formula; symmetry; theory; compression modulus [GPa]
La3GeS2; P-3m1; PBEsol; 73